{"formula": "Pt7ZnSi2", "sg": "I4/mmm", "case": "silver replacing platinum (Ag_Pt) (11-fold site), 1 out of 21", "xc": "optB88-vdW", "density of states within about 0.4 eV of the Fermi energy [states/eV per atom]": 0.383}
{"formula": "Nb4MoCN4", "sg": "P3m1", "case": "neutral nitrogen-on-carbon antisite defect (N_C), 40 atoms per supercell", "xc": "MS-PBEl", "density of states within about 0.4 eV of the Fermi energy [states/eV per atom]": 0.148}
{"formula": "Sc6P2As3Sb", "sg": "C2/m", "xc": "r2SCAN+SOC", "density of states within about 0.4 eV of the Fermi energy [states/eV per atom]": 0.134}
{"formula": "titanium trialuminide", "sg": "I4/mmm", "case": "cadmium replacing titanium (Cd_Ti) (site 2 of 2), 12.5% Cd-doped", "xc": "AM05", "density of states within about 0.4 eV of the Fermi energy [states/eV per atom]": 0.369}
{"formula": "Ni7Sn", "sg": "P-6m2", "case": "platinum replacing nickel (Pt_Ni) (site 1 of 3), 1 out of 21", "xc": "r2SCAN", "density of states within about 0.4 eV of the Fermi energy [states/eV per atom]": 1.110, "spin polarization near EF [%]": -59.94, "total spin magnetic moment of the cell [μ_B]": 10.47, "highest spin magnetic moment among all atomic sites [μ_B]": 0.807}
{"formula": "Ag2AlTe3", "sg": "Cc", "case": "Cl substituting for Te (site 3 of 3), 1 in 18", "xc": "PBEsol", "density of states within about 0.4 eV of the Fermi energy [states/eV per atom]": 0.419}
{"formula": "Ta2NbWS8", "sg": "P-6m2", "case": "neutral hydrogen interstitial defect (H_i), 36 atoms per supercell", "xc": "HSE06+D3(BJ)", "density of states within about 0.4 eV of the Fermi energy [states/eV per atom]": 0.362}
{"formula": "ordered Zr2Se0.5S0.5", "sg": "C2/m", "xc": "HSE06", "remark": "doubtful: the average over energy may be far from the value at the Fermi level itself, and can even change the other way", "density of states within about 0.4 eV of the Fermi energy [states/eV per atom]": 0.404}
{"formula": "Nb4Cu3", "sg": "Cmmm", "case": "platinum replacing copper (Pt_Cu), 1 out of 12", "xc": "rVV10", "density of states within about 0.4 eV of the Fermi energy [states/eV per atom]": 0.904}
{"formula": "Co2In3", "sg": "P-3m1", "case": "neutral interstitial indium (In_i), 30 atoms per supercell", "xc": "PBEsol", "density of states within about 0.4 eV of the Fermi energy [states/eV per atom]": 0.938, "highest spin magnetic moment among all atomic sites [μ_B]": 0.000}
{"formula": "La9AlSn2", "sg": "P4/mmm", "xc": "r2SCAN+SOC", "density of states within about 0.4 eV of the Fermi energy [states/eV per atom]": 1.152}
{"formula": "AgBrCl", "case": "neutral missing silver atom (v_Ag) in a sheet, 36 atoms per supercell", "xc": "r2SCAN+SOC", "density of states within about 0.4 eV of the Fermi energy [states/eV per atom]": 0.695}
{"formula": "Ba2GeBi5", "sg": "I4mm", "xc": "TPSS", "density of states within about 0.4 eV of the Fermi energy [states/eV per atom]": 0.513}
{"formula": "Ti6Pt7Al16", "sg": "Fm-3m", "case": "Nb substituting for Ti, 1 in 6", "xc": "HSE06", "density of states within about 0.4 eV of the Fermi energy [states/eV per atom]": 0.229}
{"formula": "La2Ni2GeAs", "sg": "P-6m2", "case": "silicon replacing germanium (Si_Ge), 1 out of 4", "xc": "HSE06", "density of states within about 0.4 eV of the Fermi energy [states/eV per atom]": 0.415}
{"formula": "Sc2AgGa", "sg": "Fm-3m", "case": "neutral silver-on-scandium antisite defect (Ag_Sc), 32 atoms per supercell", "xc": "PBEsol", "density of states within about 0.4 eV of the Fermi energy [states/eV per atom]": 0.788}
{"formula": "Cr3N", "sg": "P312", "xc": "r2SCAN", "density of states within about 0.4 eV of the Fermi energy [states/eV per atom]": 0.942}
{"formula": "TaW3S5Te3", "sg": "Pm", "xc": "LDA", "density of states within about 0.4 eV of the Fermi energy [states/eV per atom]": 0.365}
{"formula": "Ti5Te4", "sg": "I4/m", "case": "neutral Ti vacancy (12-fold site), 27-atom cell", "xc": "PBEsol", "density of states within about 0.4 eV of the Fermi energy [states/eV per atom]": 0.824}
{"formula": "Pd2Si", "sg": "P-62m", "case": "Mn substituting for Si (site 1 of 2), 11.1% Mn", "xc": "PBEsol", "density of states within about 0.4 eV of the Fermi energy [states/eV per atom]": 0.312, "spin polarization near EF [%]": 11.05, "total spin magnetic moment of the cell [μ_B]": 4.449, "highest spin magnetic moment among all atomic sites [μ_B]": 3.884}
{"formula": "Hf2Ti2Cr3N7", "sg": "R3m", "case": "As substituting for N (site 6 of 7), 14.3% As", "xc": "BLYP", "density of states within about 0.4 eV of the Fermi energy [states/eV per atom]": 0.421, "spin polarization near EF [%]": -18.66, "total spin magnetic moment of the cell [μ_B]": 4.963, "highest spin magnetic moment among all atomic sites [μ_B]": 2.336}
{"formula": "PdAuIn2", "sg": "P4/mmm", "case": "platinum replacing palladium (Pt_Pd), 1 out of 8", "xc": "r2SCAN", "density of states within about 0.4 eV of the Fermi energy [states/eV per atom]": 0.258}
{"formula": "(110)-oriented WCrB2 surface", "sg": "I41md", "case": "4.3 Å thick", "xc": "r2SCAN", "density of states within about 0.4 eV of the Fermi energy [states/eV per atom]": 0.523}
{"formula": "Ti3Co5", "sg": "Pbam", "case": "neutral missing titanium atom (v_Ti) (10-fold site), 32 atoms per supercell", "xc": "PBEsol", "density of states within about 0.4 eV of the Fermi energy [states/eV per atom]": 0.963, "spin polarization near EF [%]": -14.57, "highest spin magnetic moment among all atomic sites [μ_B]": 1.470}
{"formula": "ScHf2NbCo8", "sg": "R3m", "case": "iridium replacing cobalt (Ir_Co) (site 2 of 4), 1 out of 24", "xc": "PBEsol", "density of states within about 0.4 eV of the Fermi energy [states/eV per atom]": 1.279}
{"formula": "Sc3Pd2In4", "sg": "P3", "case": "lutetium replacing scandium (Lu_Sc), 1 out of 9", "xc": "PBEsol", "density of states within about 0.4 eV of the Fermi energy [states/eV per atom]": 0.423}
{"formula": "BaZrP2", "sg": "C2/m", "xc": "vdW-DF3-opt1", "density of states within about 0.4 eV of the Fermi energy [states/eV per atom]": 0.231}
{"formula": "Ag3GaBi3S8", "sg": "R-3m", "xc": "LDA", "density of states within about 0.4 eV of the Fermi energy [states/eV per atom]": 0.291}
{"formula": "Hf4C3S", "sg": "R-3m", "xc": "PBEsol", "density of states within about 0.4 eV of the Fermi energy [states/eV per atom]": 0.309}
{"formula": "ZrNbSi2As2", "sg": "P4mm", "case": "neutral Nb vacancy, 24-atom cell", "xc": "HSE06", "density of states within about 0.4 eV of the Fermi energy [states/eV per atom]": 0.256}
{"formula": "cubic Laves phase NbCr2", "case": "vanadium replacing chromium, 1 out of 16", "xc": "vdW-DF-cx", "density of states within about 0.4 eV of the Fermi energy [states/eV per atom]": 1.071}
{"formula": "PtPd2Te6", "sg": "P-3m1", "case": "neutral oxygen interstitial defect (O_i), 36 atoms per supercell", "xc": "HSE06", "density of states within about 0.4 eV of the Fermi energy [states/eV per atom]": 0.352}